We ran PBE on the (100) surface plane of Co1 Cu1 Si2 (Pmn2_1) (3.4 Å thin film) and found that its specific surface energy is 1.5 J m⁻². When the (11-20) surface plane of Bi2 Ga1 In1 (P3m1) (9.4 Å thin film) is calculated with PBE, the specific surface energy is 0.2 J m⁻². When the (11-20) surface plane of C1 W1 Zr1 (P3m1) (6.2 Å thin film) is calculated with SevenNet-l3i5 (machine-learned potential), the specific surface energy is 2.7 J m⁻². We ran r2SCAN on the (11-20) surface of TaMoN2 (P3m1) (9.2 Å film) (remark: doubtful: it includes the strain energy of another functional's geometry) and found that its specific surface energy is 1.0 J m⁻². When the (100) surface of TaNbP2 (Imm2) (6.6 Å film) is calculated with PET-OMat-S+D3(BJ) (machine-learned potential), the specific surface energy is 3.3 J m⁻². We ran SevenNet-l3i5+D3(BJ) (machine-learned potential) on the (110) surface of Na2HF (P4/mmm) (9.4 Å film) and found that its specific surface energy is 0.4 J m⁻². We ran PBEsol on the (001) surface plane of Cu1 Zr2 (I4/mmm) (5.5 Å thin film) and found that its specific surface energy is 2.2 J m⁻². We ran PBE on the (110) surface plane of Al2 Ni1 Ru1 (P4/mmm) (8.5 Å thin film) and found that its specific surface energy is 1.9 J m⁻². When the (11-20) surface plane of Ge2 Pb3 Si1 (P3m1) (9.0 Å thin film) is calculated with PW91, the specific surface energy is 0.5 J m⁻². When the (110) surface of WGe2 (I4/mmm) (11.7 Å film) is calculated with PBE (remark: doubtful: it includes the strain energy of another functional's geometry), the specific surface energy is 1.6 J m⁻². We ran PBE on the (11-20) surface of La2IrAgSb2 (R3m) (4.7 Å film) and found that its specific surface energy is 0.7 J m⁻². We ran PET-OMat-S+D3(BJ) (machine-learned potential) on the (11-20) surface plane of ferroelectric LiNbO3 (5.1 Å thin film) and found that its specific surface energy is 1.1 J m⁻².